Calculated properties

1. In adatom on free-standing 1L 1H-TaS2 with one V_Ta point defect, at its energetically most favourable site: rev-vdW-DF2 normal distance to the central plane of the 2D layer 0.01 Å, QTAIM charge of In 1.10 e, local magnetic moment on the In atom from Hirshfeld partitioning 0.00 μB, M_tot 0 μB, minimum In–S separation 2.64 Å, minimum In–Ta separation 3.36 Å
2. Si4O5N2 in non-crystalline form, reaction Si-N + H2O → Si-OH + H-N of one molecule with one Si-N bond, minimum from a search over such bonds: PBE0-D3(BJ) on r2SCAN+rVV10 geometries (remark: the same calculation in r2SCAN+rVV10 missed its lab check on reaction energies; a learned potential made the glass) ΔE_rxn (vs. free molecule + empty glass, negative = favourable) -2.58 eV
3. gas-phase dissociative electron attachment e⁻ + SiHMe3 → SiMe3⁻ + H: CCSD(T)//ωB97X-D3(BJ) (remark: not checked against measurements) thermochemical threshold E_th(0 K) 3.09 eV
4. the gas-phase dissociative electron attachment e⁻ + Ir(Me-amd)(C2H4) → Ir(C2H4)⁻ + Me-amd, Me-amd: N,N'-dimethylacetamidinato: PBE0-D3(BJ)//ωB97X-D3(BJ) (remark: not checked against measurements; a ground state's spin is unsure) thermochemical threshold E_th(0 K) 2.95 eV
5. an isolated pair of neutral V and Zn atoms, lowest electronic state found: scalar-relativistic r2SCAN energy of the next electron configuration found above the lowest at 1.6 Å separation 0.55 eV, energy of the next electron configuration found above the lowest at 1.8 Å separation 0.08 eV, energy of the next electron configuration found above the lowest at 2 Å separation 0.16 eV, energy of the next electron configuration found above the lowest at 2.2 Å separation 0.22 eV, energy of the next electron configuration found above the lowest at 2.4 Å separation 0.20 eV
6. dissociation step *Ni(CH2CHCH2)(CH2CHCH) → *Ni(CH2CHCH2) + *CH2CHCH on the (110) facet of NiAl terminated by both Al and Ni: r2SCAN+rVV10//rev-vdW-DF2 (remark: this method puts whole depositions too far uphill) reaction energy at infinite separation of the adsorbed species 0.20 eV
7. bare (001)-oriented monoclinic WO3 surface, ordered monolayer of the thiol C6H5F9S (R-SH → RS* + H*, R = 1H,1H,2H,2H-perfluorohexyl, H* on a surface anion), Γ = 3.69 molecules nm⁻², 2/cell: rev-vdW-DF2 (remark: not checked against measurements; protons moved, so the layer isn't quite the equation's product) energy of reaction per attached molecule starting from the unfunctionalised substrate and the gas (negative if downhill) -1.37 eV, ΔE_rxn per unit area (vs uncoated surface + gas, negative if exothermic) -5.1 eV/nm²
8. gaseous Fe(OAc)2⁺, cation of: bis(acetato)iron: ωB97M-V//ωB97X-D3(BJ) ground-state spin multiplicity (2S + 1) 6
9. silicon substituting for gallium together with added hydrogen near the amorphous Al2O3/amorphous InGaZnO4 interface, z = 2.1 Å into amorphous InGaZnO4, with z = 0 at interface 1: DFT (r2SCAN) (remark: one site in one model; this method missed its lab check) O-H bond length, charge state +2 0.987 Å, harmonic O–H stretching wavenumber in charge state +2 3289 cm⁻¹, anharmonic ν(O-H), q = +2 2973 cm⁻¹, harmonic vibrational frequency of the O-D stretch, charge +2 2395 cm⁻¹, anharmonic O-D stretch wavenumber at charge state +2 2229 cm⁻¹
10. ε-HfH2, r2SCAN-relaxed structure: DFT-PBEsol specific Sharvin conductance, (001) plane 0.419 ×10¹⁵ S/m², specific Sharvin conductance, (100) plane 0.407 ×10¹⁵ S/m², specific Sharvin conductance, (110) plane 0.392 ×10¹⁵ S/m², specific Sharvin conductance, (101) plane 0.411 ×10¹⁵ S/m², specific Sharvin conductance, (111) plane 0.405 ×10¹⁵ S/m²
11. layered hexagonal (held flat) Al0.67Sc0.33N with Ga on 8.33% of the cation sites, clamped to the wurtzite phase's (0001) plane at +3% biaxial strain, one quasi-random Al28Sc16Ga4N48 cell: DFT (LDA) (remark: not checked against measurements) ΔE vs. wurtzite film 44.7 meV per formula unit
12. amorphous In-Ga-Zn oxide (In:Ga:Zn = 1:3:2), Zn atom (bonded to 4 O; 3.31 Å from the defect) at an O vacancy holding two H (charge 0; as two H on metals; the missing O was bonded to 2 Ga and 1 Zn; nearest metals Ga at 1.9 Å, Ga at 2.0 Å, Zn at 2.2 Å, Ga at 3.1 Å and Ga at 3.2 Å): HSE06 on r2SCAN geometries (remark: such values missed their lab check; a learned potential made the glass) ⁶⁷Zn C_Q -18.3 MHz